Simulation summary

1. La2Zr2O5Te2 [I4/mmm], (101) surface, 12.2 Å film: r²SCAN surface energy per unit area 0.75 J m⁻²